Within PBEsol, a (010)-cut slab of Cu$_3$GeO$_4$ (about 11 Å thick (on the ordered crystal's own axes), with Se for the outermost O) is found to have a mean distance to the nearest neighbour of 1.903 Å, a height between the outermost atoms of 11.05 Å and a distance from a replaced site to the nearest atom of the rest of the film of 2.271 Å.
A $\mathrm{Cu_{V}}$ center in scheelite-type ScVO$_4$ (1 in 10) was studied in r2SCANh, where its net spin moment of the cell equals 4 μB and its largest spin moment on one atom equals 0.997 μB.